Simulation summary

Compound  Space group  Theory  Heat of formation [eV per atom]
KZn₂(BO₃)Br₂  R32, no. 155  r2SCAN meta-GGA  -1.93
molybdenum borocarbide  Cmcm, no. 63  r2SCAN meta-GGA  -0.28